compound & system & theory & remark & thermodynamic energy threshold E$_{thr}$ at 0 K [eV] \\
\hline
the gas-phase ion-pair formation e⁻ + RuOCl3 → RuCl3⁺ + O⁻ + e⁻ & - & ωB97M-V//ωB97X-D3(BJ) & not checked against measurements & 12.13 \\
gas-phase dissociative electron attachment e⁻ + FeCp2 → FeCp + Cp⁻ & - & B2GP-PLYP-D3(BJ)//ωB97X-D3(BJ) & not checked against measurements; a ground state's spin is unsure & 2.91 \\
the gas-phase dissociative ionization e⁻ + ScS → Sc + S⁺ + 2 e⁻ & - & B2GP-PLYP-D3(BJ)//ωB97X-D3(BJ) & not checked against measurements & 15.11 \\
gas-phase dissociative ionization e⁻ + TiCp(OH) → TiCp⁺ + OH + 2 e⁻ & - & B2GP-PLYP-D3(BJ)//ωB97X-D3(BJ) & not checked against measurements & 11.05 \\
the gas-phase dissociative ionization e⁻ + Bi(OH) → Bi + OH⁺ + 2 e⁻ & - & ωB97M-V//ωB97X-D3(BJ) & not checked against measurements & 15.74 \\
the gas-phase dissociative electron attachment e⁻ + HfEtCl2 → HfEtCl⁻ + Cl & - & r²SCAN-D4//ωB97X-D3(BJ) & not checked against measurements & 4.65 \\
IrCl⁺ + OH⁻ channel in the electron-impact ion-pair dissociation of gas-phase IrCl(OH) & - & r²SCAN-D4//ωB97X-D3(BJ) & not checked against measurements & 11.42 \\
neutral loss of SH on electron ionization of gaseous P(SH)$_3$ (products: P(SH)$_2$⁺ + SH + 2 e⁻) & - & PBE0-D3(BJ)//ωB97X-D3(BJ) & not checked against measurements & 10.00 \\
MoSF$_2$ + F⁺ + 2e⁻ channel in the electron ionization of gas-phase MoSF$_3$ & - & PBE0-D3(BJ)//ωB97X-D3(BJ) & not checked against measurements & 21.96 \\
gas-phase dissociative ionization e⁻ + Co(CO)2(NO)(NCMe) → Co(CO)2(NCMe) + NO⁺ + 2 e⁻ & NCMe: acetonitrile & PBE0-D3(BJ)//ωB97X-D3(BJ) & not checked against measurements & 11.41 \\
gas-phase dissociative electron attachment e⁻ + RhCp(thf) → Rh(thf) + Cp⁻ & thf: tetrahydrofuran & r²SCAN-D4//ωB97X-D3(BJ) & not checked against measurements; a ground state's spin is unsure & 1.93 \\
gas-phase DI channel e⁻ + AlCl2(OH2) → 2e⁻ + AlCl(OH2)⁺ + Cl & - & CCSD(T)//ωB97X-D3(BJ) & not checked against measurements & 11.09 \\
reaction CH$_3$Br(g) + e⁻ → CH$_2$Br⁺(g) + H(g) + 2e⁻ & - & CCSD(T)//ωB97X-D3(BJ) & - & 12.82 \\
gas-phase dissociative ionization e⁻ + Sb(OMe) → Sb + OCH3⁺ (rearranged) + 2 e⁻ & - & ωB97M-V//ωB97X-D3(BJ) & not checked against measurements & 9.64 \\
the gas-phase dissociative electron attachment e⁻ + MoEtCl3 → MoCl3 + C2H5⁻ & - & CCSD(T)//ωB97X-D3(BJ) & not checked against measurements & 2.43 \\
gas-phase DEA reaction SnHCl + e⁻ → SnH + Cl⁻ & - & r²SCAN-D4//ωB97X-D3(BJ) & not checked against measurements & 0.31 \\
gas-phase dissociative electron attachment e⁻ + AlCl(SMe) → AlCl + SMe⁻ & - & r²SCAN-D4//ωB97X-D3(BJ) & not checked against measurements & 0.34 \\
the gas-phase ion-pair formation e⁻ + Si(NiPr2) → Si⁻ + NiPr2⁺ (rearranged) + e⁻ & - & B2GP-PLYP-D3(BJ)//ωB97X-D3(BJ) & not checked against measurements & 7.69 \\
the gas-phase dissociative ionization e⁻ + WOCl4(NHMe2) → WOCl4⁺ + HNMe2 + 2 e⁻ & - & PBE0-D3(BJ)//ωB97X-D3(BJ) & not checked against measurements & 11.26 \\
gas-phase dissociative electron attachment e⁻ + Si(iPr)4 → Si(iPr)3 + iPr⁻ & - & B2GP-PLYP-D3(BJ)//ωB97X-D3(BJ) & not checked against measurements & 3.77 \\
gas-phase dissociative ionization e⁻ + PhEt → C8H9⁺ (SMILES C[CH]c1ccccc1) + H + 2 e⁻ & parent molecule: ethylbenzene & r²SCAN-D4//ωB97X-D3(BJ) & - & 10.28 \\
the gas-phase ion-pair formation e⁻ + HfCpBr2 → HfBr2⁺ + Cp⁻ + e⁻ & - & r²SCAN-D4//ωB97X-D3(BJ) & not checked against measurements & 10.27 \\
the gas-phase dissociative ionization e⁻ + CoMe(CO) → Co(CO)⁺ + CH3 + 2 e⁻ & - & CCSD(T)//ωB97X-D3(BJ) & not checked against measurements & 9.75 \\
gas-phase dissociative ionization e⁻ + Rh(acac)(cod) → Rh(acac)⁺ + cod + 2 e⁻ & acac: acetylacetonato, cod: 1,5-cyclooctadiene & PBE0-D3(BJ)//ωB97X-D3(BJ) & not checked against measurements & 10.65 \\